Simulation summary

CsSbCl₆ in R3̄, rhombohedral, +2.4% (0001) biaxial strain / PET-OMat-S (machine-learned potential) / volume per atom 36 Å³ per atom